DFT results

At the PBE level, a neutral I vacancy in LiI [P63mc] (under -1.2% of biaxial strain in the (0001) plane, 36-atom cell) shows a total spin moment per cell of 1 μ_B and a maximum local spin moment of 0.018 μ_B.
According to PBE, N_O in O1 Zn1 [Imm2, No. 44] (-4.5% equibiaxial strain parallel to (110), N doping level 12.5%) (remark: doubtful: the moment doesn't fit the electron count, so bands are partly filled on this k-mesh) has a total spin moment per cell of 0.508 μ_B and a maximum local spin moment of 0.093 μ_B.
According to LDA, Mn_B in B1 Ga1 N1 P1 [Pmn21, No. 31] (1/8 substitution) has a total spin moment per cell of 2 μ_B and a maximum local spin moment of 1.776 μ_B.
According to LDA, Cl_S in Mn1 S1 [R-3m, No. 166] (1/14 substitution) (remark: doubtful) has a total spin moment per cell of 0.030 μ_B and a maximum local spin moment of 4.313 μ_B.
According to PBEsol, B_S^0 (site 1 of 4) in B2 Ba1 S4 [Cc, No. 9] (simulation box of 28 atoms) has a total spin moment per cell of 1 μ_B and a maximum local spin moment of 0.250 μ_B.
According to LDA, Sb_Te (site 3 of 3) in Mg2 Se1 Te3 Zn2 [Pm, No. 6] ((001) biaxial strain ε = +2% ({0001} in hexagonal indices), substitution fraction 1/12) (remark: doubtful) has a total spin moment per cell of 0.179 μ_B and a maximum local spin moment of 0.035 μ_B.
At the WC level, Nb_Ti in O2 Ti1 [Pnma, No. 62] (1/8 substitution) (remark: doubtful) shows a total spin moment per cell of 0.101 μ_B and a maximum local spin moment of 0.019 μ_B.
At the PBEsol level, N_S^0 in C4 Cd1 N4 S4 Zn1 [I-4, No. 82] (simulation box of 28 atoms) shows a total spin moment per cell of 1 μ_B and a maximum local spin moment of 0.355 μ_B.
At the PBE+U level, Sn_Cr in a sheet of Cl1 Cr1 O1 (1/8 substitution) shows a total spin moment per cell of 20 μ_B and a maximum local spin moment of 2.993 μ_B.
At the PBE level, a neutral Cd vacancy in CdMnS2 [R3m] (28-atom cell) shows a total spin moment per cell of 33 μ_B and a maximum local spin moment of 4.642 μ_B.
According to PBEsol, Sn substituting for P (next to 1 Al and 3 Ga) in Ga2AlP2As [P3m1] (25% Sn) (remark: doubtful) has a total spin moment per cell of 0.307 μ_B and a maximum local spin moment of 0.074 μ_B.
At the PBE+D3 level, a neutral F interstitial in Ga2SeS [P-6m2] (32-atom cell) (remark: doubtful) shows a total spin moment per cell of 0.075 μ_B and a maximum local spin moment of 0.005 μ_B.
According to TPSS, Sb_Ni in Ni1 O1 [R-3m, No. 166] (1/14 substitution) (remark: doubtful: the moment doesn't fit the electron count, so bands are partly filled on this k-mesh) has a total spin moment per cell of 1.535 μ_B and a maximum local spin moment of 1.404 μ_B.
At the PBEsol level, Se_Cl (next to 6 K) in Cl3 K2 Na1 [P-3m1, No. 164] (16.7% selenium-substituted, +1.5% equibiaxial strain in (0001) ∥ cubic {111}) shows a total spin moment per cell of 1 μ_B and a maximum local spin moment of 0.412 μ_B.
According to PW91, V_Ca^0 in ordered Sr0.5Ca0.5F2 [P4/mmm, No. 123] (simulation box of 48 atoms) has a total spin moment per cell of 1.998 μ_B and a maximum local spin moment of 0.149 μ_B.
At the PBEsol level, Si_N in Al6 C3 N2 [R-3m, No. 166] (1/6 substitution) (remark: doubtful: the moment doesn't fit the electron count, so bands are partly filled on this k-mesh) shows a total spin moment per cell of 0.642 μ_B and a maximum local spin moment of 0.067 μ_B.
At the r2SCAN level, C_N (site 6 of 8) in ordered Ge0.5Si2.5N4 [Pm, No. 6] (1/24 substitution) shows a total spin moment per cell of 1 μ_B and a maximum local spin moment of 0.408 μ_B.
At the LDA level, P_O (site 1 of 3) in Ge1 Mg1 O6 Sc2 [P21/c, No. 14] (1/24 substitution) shows a total spin moment per cell of 1 μ_B and a maximum local spin moment of 0.314 μ_B.
According to PBEsol, Pb_Ga (next to 2 P and 2 Sb) in Al1 Ga2 P2 Sb1 [Imm2, No. 44] (-2.25% (001) epitaxial strain ({001} in tetragonal indexing), dopant fraction 1/10) (remark: doubtful) has a total spin moment per cell of 0.464 μ_B and a maximum local spin moment of 0.035 μ_B.
According to PBE, a neutral S interstitial in WMoSTe3 [P3m1] (24-atom cell) (remark: doubtful) has a total spin moment per cell of 0.000 μ_B.
At the LDA level, a neutral As vacancy in EuCuAs [P63/mmc] (24-atom cell) shows a total spin moment per cell of 56.15 μ_B and a maximum local spin moment of 6.555 μ_B.
According to MS2, V_Fe^0 in pyrite FeS2 [Pa-3, No. 205] (simulation box of 24 atoms) has a total spin moment per cell of 1.999 μ_B and a maximum local spin moment of 0.277 μ_B.
According to PBE, a neutral Ca vacancy in Ca2PbO4 [Pbam] (28-atom cell) has a total spin moment per cell of 2 μ_B and a maximum local spin moment of 0.224 μ_B.
According to PBE, Si_N (next to 2 In and 4 Sc) in In2 N5 Sc2 Y1 [Immm, No. 71] (with 4% silicon) has a total spin moment per cell of 1 μ_B and a maximum local spin moment of 0.212 μ_B.